Computed values

With r²SCAN on r²SCAN+rVV10 geometries, we obtain for a surface Rh atom (bonded to 9 Rh, and to C and S of the adsorbate; 0.2 Å above the adsorbate-free surface's top heavy atom) beside reacted thiophene (rearranged) on pristine Rh(111) (coverage 1.01 per nm²) (remark: other products may be lower) a net Bader charge of the rhodium atom in the ground state of 0.12 e and a Bader charge on Rh in the core-hole state, including the charge of the hole of -0.01 e.